Calculated properties

HSE gives ordered Ga0.625Al0.375Sb0.625As0.375 in #6 a theoretical band gap of 0.37 eV. ωB97X predicts that TiSnPtS6 in P3m1 (+1.6% biaxial strain in the (0001) plane, other dimensions held) has a theoretical band gap of 5.26 eV. MS1 gives the beryllium tin lead arsenide Be2SnPbAs4 in #82 a theoretical band gap of 0.30 eV. PBEsol+DMFT predicts that the hafnium chromium nitride HfCr2N in #8 has a theoretical band gap of 0.00 eV. PBEsol+SOC predicts that intermetallic Hf5Os4Co in #123 (+3% (001) biaxial strain, out-of-plane dimension fixed) has a theoretical band gap of 0.00 eV. BLYP predicts that Co5CuIn6 in Cmmm has a theoretical band gap of 0.00 eV. LAK predicts that the zirconium tin platinum sulfide ZrSnPtS6 in #156 has a theoretical band gap of 1.02 eV. r2SCAN+rVV10 gives ordered RhIn0.2Al0.8 in #123 a theoretical band gap of 0.00 eV. DD-RSH-CAM predicts that the rubidium magnesium gold telluride RbMgAuTe2 in #119 (in the unit cell of RbMgAgTe2) has a theoretical band gap of 1.96 eV. SCAN0 predicts that CsMg3ZnPAs2 in Pmm2 has a theoretical band gap of 2.69 eV. r²SCAN gives the rubidium thallium scandium chloride Rb2TlScCl6 in #123 (in the unit cell of Cs2TlScCl6) a theoretical band gap of 0.00 eV. HSE gives intermetallic Ni3Fe in #139 (in the unit cell of Ni3Sn) a theoretical band gap of 0.00 eV.